Calculated properties

La<sub>4</sub>ThBi<sub>5</sub> intermetallic (I4/m)
functional: r2SCAN+rVV10
formation energy: -1.21 eV per atom

HfNF (R-3m)
functional: DFT-HSE06
formation energy: -2.59 eV per atom

MgZn2Te2S (Imm2)
functional: r2SCAN+rVV10
formation energy: -0.85 eV per atom

LaNiCuSn2 (P4/nmm)
functional: DFT-r2SCAN
formation energy: -0.56 eV per atom

TiCoRh<sub>2</sub> intermetallic (P4/mmm), no spin
functional: DFT-r2SCAN
formation energy: -0.16 eV per atom

tungsten cobalt boride (W<sub>2</sub>CoB<sub>2</sub>) (Immm)
functional: r2SCAN+rVV10
formation energy: -0.44 eV per atom

BeGa2GeN4 (I-42m)
functional: DFT-r2SCAN
formation energy: -0.68 eV per atom

La5Ga (C2/m)
functional: DFT-r2SCAN
formation energy: -0.20 eV per atom

indium nitride (InN)
functional: DFT-r2SCAN
formation energy: -0.10 eV per atom
observed: formation enthalpy = -17 kJ/mol

Ag5I4Cl (R3m)
functional: r2SCAN+rVV10
formation energy: -0.30 eV per atom

lithium copper niobium oxide (Li<sub>3</sub>CuNb<sub>8</sub>O<sub>22</sub>) (P1)
functional: r2SCANh
formation energy: -2.72 eV per atom

ZrTaBe<sub>4</sub> intermetallic (F-43m)
functional: DFT-r2SCAN
formation energy: -0.12 eV per atom

CdPd<sub>7</sub>Se<sub>16</sub>O<sub>40</sub> (P-1)
functional: HSE06+D3
formation energy: -0.67 eV per atom

Ti<sub>5</sub>CO<sub>2</sub>N<sub>2</sub> (R-3m)
functional: DFT-r2SCAN
formation energy: -2.08 eV per atom

Sc4Pt3Ga (R-3m)
functional: DFT-r2SCAN
formation energy: -1.15 eV per atom

Cu<sub>24</sub>RhTi<sub>3</sub>Mo<sub>4</sub>Se<sub>32</sub> (I-42m)
functional: DFT-r2SCAN
formation energy: -0.47 eV per atom

MnIr<sub>2</sub> intermetallic (Immm)
functional: DFT-r2SCAN
formation energy: -0.23 eV per atom

terbium iridium silicide (TbIrSi) (Pnma)
functional: DFT-r2SCAN
formation energy: -1.14 eV per atom

cadmium aluminum bismuth telluride (CdAlBiTe) (Pmn2<sub>1</sub>)
functional: DFT-r2SCAN
formation energy: -0.29 eV per atom

neodymium yttrium chromium oxide (Nd<sub>8</sub>YCr<sub>7</sub>O<sub>24</sub>) (P-1)
functional: DFT-HSE06
formation energy: -3.04 eV per atom

Mg<sub>2</sub>GaSbN<sub>4</sub> (Pc)
functional: DFT-HSE06
formation energy: -0.45 eV per atom

neodymium bismuth gold oxide (NdBi<sub>2</sub>AuO<sub>4</sub>) (P4/mmm)
functional: DFT-r2SCAN
formation energy: -1.78 eV per atom

HfZnAl (Cmmm)
functional: DFT-r2SCAN
formation energy: -0.37 eV per atom

monoclinic LaTaO4 (P21/c)
functional: r2SCAN+rVV10
formation energy: -3.58 eV per atom